First-principles data

beta-Ga₂O₃ (space group C2/m), carbon replacing oxygen, O site (3 × Ga, 1.84–1.94 Å), q = +4 by r²SCAN (remark: such values missed their lab check) → initial-state O 1s core-level binding energy shift relative to the pristine crystal for an atom 3.7 Å from the defect center 1.13 eV, initial-state O 1s core-level binding-energy shift relative to the perfect crystal (single atom 3.8 Å from the defect center, lower value of the 2 inequivalent sites at that distance) 1.20 eV, initial-state O 1s core-level shift (CLS, binding-energy scale) from pristine bulk for one atom in the shell 3.8 Å from the defect center, higher in value of the shell's 2 site classes 1.84 eV, initial-state O 1s core-level binding energy shift relative to the pristine crystal for an atom 4.1 Å from the defect center 1.25 eV, initial-state O 1s core-level binding energy shift relative to the pristine crystal for an atom 4.3 Å from the defect center 1.22 eV
InGaZnO4 (space group P2/m), Al on Ga's site next to a vacancy of In, Ga and Zn ordered in rows, charge -3, on the In site with 6 O at 2.15 to 2.21 Å by r²SCAN (remark: such values missed their lab check) → initial-state O 1s core-level binding energy shift relative to the pristine crystal for an atom 1.2 Å from the defect center -2.05 eV, initial-state O 1s core-level binding energy shift relative to the pristine crystal for an atom 1.9 Å from the defect center -1.06 eV, initial-state O 1s core-level binding-energy shift relative to the perfect crystal (single atom 2.8 Å from the defect center, lower value of the 2 inequivalent sites at that distance) -1.94 eV, initial-state O 1s core-level shift (CLS, binding-energy scale) from pristine bulk for one atom in the shell 2.8 Å from the defect center, higher in value of the shell's 2 site classes -1.72 eV, initial-state O 1s core-level binding energy shift relative to the pristine crystal for an atom 3.0 Å from the defect center -0.95 eV, initial-state O 1s core-level binding energy shift relative to the pristine crystal for an atom 3.1 Å from the defect center -0.97 eV
α-Al2O3 (space group R-3c), Cl on O's site next to interstitial O, charge +1 by r²SCAN (remark: such values missed their lab check) → initial-state O 1s core-level binding energy shift relative to the pristine crystal for an atom 2.9 Å from the defect center 0.43 eV, initial-state O 1s core-level binding energy shift relative to the pristine crystal for an atom 3.2 Å from the defect center 0.52 eV, initial-state O 1s core-level binding energy shift relative to the pristine crystal for an atom 3.5 Å from the defect center 0.26 eV, initial-state O 1s core-level binding energy shift relative to the pristine crystal for an atom 3.8 Å from the defect center 0.01 eV, initial-state O 1s core-level binding energy shift relative to the pristine crystal for an atom 5.3 Å from the defect center 0.61 eV
monoclinic ZrO₂, carbon replacing oxygen complexed with germanium replacing zirconium, O site (3 × Zr, 2.05–2.16 Å), q = +2 by r²SCAN (remark: such values missed their lab check) → initial-state O 1s core-level binding energy shift relative to the pristine crystal for an atom 2.1 Å from the defect center 2.57 eV, initial-state O 1s core-level binding energy shift relative to the pristine crystal for an atom 2.2 Å from the defect center 0.65 eV, initial-state chemical shift of the oxygen 1s binding energy, referenced to the perfect host, for the atom with the 3rd highest value among 3 distinct kinds located 2.3 Å from the centre of the defect 0.25 eV, O 1s BE shift vs. defect-free bulk in the initial-state approximation (single atom 2.3 Å from the defect centre, 2nd highest in value of 3 environments at this distance) 0.64 eV, initial-state ΔEB(O 1s), defective minus perfect crystal, for a single atom 2.3 Å from the defect centre (highest signed value of 3 site types there) 2.16 eV, initial-state O 1s core-level binding energy shift relative to the pristine crystal for an atom 3.1 Å from the defect center -0.04 eV
α-quartz SiO₂, boron replacing silicon complexed with sulfur replacing oxygen, net charge -1 e by r²SCAN (remark: such values missed their lab check) → initial-state O 1s core-level binding energy shift relative to the pristine crystal for an atom 1.9 Å from the defect center -1.72 eV, average change in oxygen 1s binding energy from its perfect-crystal value for 2 atoms 2.0 Å from the defect center (initial-state approximation) -1.69 eV, initial-state O 1s core-level binding energy shift relative to the pristine crystal for an atom 3.3 Å from the defect center -0.85 eV, initial-state O 1s core-level binding energy shift relative to the pristine crystal for an atom 3.4 Å from the defect center -0.90 eV, initial-state O 1s core-level binding energy shift relative to the pristine crystal for an atom 3.7 Å from the defect center -0.95 eV, initial-state O 1s core-level binding-energy shift relative to the perfect crystal (single atom 3.8 Å from the defect center, lower value of the 2 inequivalent sites at that distance) -0.90 eV
HfZrO4 (space group Pc), Ti on Hf's site, polar orthorhombic phase, Hf and Zr in alternate (001) planes, charge 0 by r²SCAN (remark: such values missed their lab check) → initial-state O 1s core-level binding energy shift relative to the pristine crystal for an atom 3.3 Å from the defect center 0.00 eV, initial-state O 1s core-level binding energy shift relative to the pristine crystal for an atom 3.5 Å from the defect center 0.01 eV, initial-state O 1s core-level binding energy shift relative to the pristine crystal for an atom 4.4 Å from the defect center 0.10 eV
monoclinic HfO₂ (space group P2₁/c), carbon replacing oxygen complexed with carbon replacing oxygen, O site (3 × Hf, 2.04–2.14 Å), q = +2 by r²SCAN (remark: such values missed their lab check) → initial-state chemical shift of the oxygen 1s binding energy, referenced to the perfect host, for the atom with the 3rd highest value among 3 distinct kinds located 2.7 Å from the centre of the defect 0.26 eV, O 1s BE shift vs. defect-free bulk in the initial-state approximation (single atom 2.7 Å from the defect centre, 2nd highest in value of 3 environments at this distance) 0.39 eV, initial-state ΔEB(O 1s), defective minus perfect crystal, for a single atom 2.7 Å from the defect centre (highest signed value of 3 site types there) 0.73 eV, initial-state O 1s core-level binding energy shift relative to the pristine crystal for an atom 2.8 Å from the defect center 0.42 eV, initial-state O 1s core-level binding energy shift relative to the pristine crystal for an atom 2.9 Å from the defect center 0.28 eV, initial-state O 1s core-level binding-energy shift relative to the perfect crystal (single atom 3.1 Å from the defect center, lower value of the 2 inequivalent sites at that distance) 0.51 eV
anatase TiO₂ (space group I4₁/amd), nitrogen replacing oxygen complexed with nitrogen replacing oxygen, net charge +2 e by r²SCAN (remark: such values missed their lab check) → average change in oxygen 1s binding energy from its perfect-crystal value for 4 atoms 2.7 Å from the defect center (initial-state approximation) 0.20 eV, average change in oxygen 1s binding energy from its perfect-crystal value for 2 atoms 3.0 Å from the defect center (initial-state approximation) 0.44 eV, average change in oxygen 1s binding energy from its perfect-crystal value for 2 atoms 3.5 Å from the defect center (initial-state approximation) 0.25 eV, average change in oxygen 1s binding energy from its perfect-crystal value for 4 atoms 3.7 Å from the defect center (initial-state approximation) 0.18 eV, average change in oxygen 1s binding energy from its perfect-crystal value for 2 atoms 4.9 Å from the defect center (initial-state approximation) 0.43 eV
rutile GeO₂ (space group P4₂/mnm), fluorine replacing oxygen complexed with a germanium vacancy defect, net charge -3 e by r²SCAN (remark: such values missed their lab check) → initial-state O 1s core-level binding energy shift relative to the pristine crystal for an atom 2.0 Å from the defect center -2.50 eV, initial-state Ge 2p core-level binding energy shift relative to the pristine crystal for an atom 2.2 Å from the defect center -0.93 eV, average change in oxygen 1s binding energy from its perfect-crystal value for 2 atoms 2.2 Å from the defect center (initial-state approximation) -2.42 eV, initial-state O 1s core-level binding energy shift relative to the pristine crystal for an atom 2.4 Å from the defect center -2.81 eV, initial-state Ge 2p core-level binding energy shift relative to the pristine crystal for an atom 2.6 Å from the defect center -0.49 eV, mean O 1s BE shift vs. defect-free bulk in the initial-state approximation (2 atoms 2.9 Å from the defect centre, lower-valued of 2 groups at this distance) -0.80 eV
hafnon (HfSiO₄), hydrogen interstitial defect, net charge +1 e by r²SCAN (remark: such values missed their lab check) → initial-state O 1s core-level shift (CLS, binding-energy scale) from pristine bulk for one atom in the shell 2.9 Å from the defect center, higher in value of the shell's 2 site classes 0.58 eV, initial-state O 1s core-level binding energy shift relative to the pristine crystal for an atom 3.3 Å from the defect center 0.31 eV, initial-state O 1s core-level binding energy shift relative to the pristine crystal for an atom 3.4 Å from the defect center 0.50 eV, initial-state O 1s core-level binding energy shift relative to the pristine crystal for an atom 4.3 Å from the defect center 0.51 eV
bixbyite In₂O₃, tellurium replacing oxygen, net charge +2 e by r²SCAN (remark: such values missed their lab check) → initial-state ΔEB(O 1s), defective minus perfect crystal, for a single atom 3.3 Å from the defect centre (highest signed value of 3 site types there) 1.08 eV, initial-state O 1s core-level binding energy shift relative to the pristine crystal for an atom 3.4 Å from the defect center 0.68 eV, initial-state O 1s core-level binding energy shift relative to the pristine crystal for an atom 3.6 Å from the defect center 0.96 eV, initial-state O 1s core-level binding energy shift relative to the pristine crystal for an atom 3.9 Å from the defect center 1.12 eV
tetragonal SrTiO3 (space group I4/mcm), Al on Ti's site, charge -1 by r²SCAN (remark: such values missed their lab check) → mean O 1s BE shift vs. defect-free bulk in the initial-state approximation (3 atoms 1.9 Å from the defect centre, lower-valued of 2 groups at this distance) -0.24 eV, initial-state ΔEB(O 1s) w.r.t. perfect crystal (avg. of 3 atoms at r = 1.9 Å from defect center, higher-valued of 2 site types at this r) -0.19 eV, initial-state O 1s core-level binding energy shift relative to the pristine crystal for an atom 4.4 Å from the defect center -0.10 eV